Computed values

Y<sub>2</sub>HfTa<sub>2</sub>Ge<sub>4</sub> in No. 76 was studied in r²SCAN, where its theoretical energy gap equals 0.00 eV.
Within r²SCAN0, BaPd<sub>7</sub>ClF<sub>15</sub> in No. 146 is found to have a volume of 13.9 Å³ per atom.
ScNiAl<sub>2</sub> in No. 63 was studied in r²SCAN, where its volume equals 15.8 Å³ per atom.
K<sub>2</sub>Ba<sub>2</sub>O<sub>3</sub> in No. 166 was studied in r²SCAN+rVV10, where its E<sub>form</sub> equals -2.10 eV per atom.
Within r²SCAN, the (211) Hg<sub>2</sub>Sb<sub>2</sub>O<sub>7</sub> pyrochlore surface is found to have a surface formation energy of 1.33 J/m².
Within G0W0 from r²SCAN, Li4Zn2InSbS8 in C2 is found to have a theoretical G₀W₀ quasiparticle band gap of 2.93 eV.
Cl6Cs2GeMg in Amm2 was studied in r²SCAN, where its volumetric mass density equals 3.34 g/cc, its energy relative to the most stable decomposition products equals 31 meV per atom and its cohesive energy equals 3.35 eV per atom.
Cu<sub>16</sub>Cd<sub>7</sub>AlSn<sub>7</sub>MoTe<sub>24</sub>Se<sub>8</sub> in No. 8 was studied in r²SCAN+rVV10, where its net magnetic moment μ equals 0.05 μB per atom.
When LuVO4 (I41/amd) is measured, the band gap is 3.8 eV (single crystal). zircon-type LuVO4 in I41/amd (start: r²SCAN) was studied in GW (G0W0 from r²SCAN), where its theoretical energy gap equals 5.13 eV.
Ca3Ga2As2S2 in P63/mmc was studied in r²SCAN, where its shear modulus μ equals 45 GPa and its tensile modulus equals 108 GPa.
Within r²SCAN, Ba<sub>8</sub>V<sub>15</sub>TcO<sub>40</sub>(SeO<sub>3</sub>)<sub>8</sub> in No. 6 (remark: the magnetic order is undecided) is found to have a site magnetic moment (max.) of 0.83 μB and a μ<sub>0M</sub> of 0.02 T.
Within r²SCAN, the (101) Mg<sub>2</sub>PdTe<sub>2</sub> surface in No. 122 is found to have a surface formation energy of 0.53 J/m².
Within r²SCAN, the (01-2) BiHf<sub>4</sub>Zr<sub>3</sub>O<sub>16</sub> surface in No. 1 (remark: may be polar) is found to have a surface formation energy of 1.25 J/m².
Sr<sub>3</sub>PdO<sub>4</sub> in No. 10 was studied in evGW0 from r²SCAN, where its evGW0 direct band gap equals 2.50 eV.
RhSiTe in No. 14 was studied in r²SCAN+rVV10, where its E<sub>form</sub> equals -0.56 eV per atom.
PtIn in No. 194 was studied in r²SCAN, where its tensile modulus equals 91 GPa.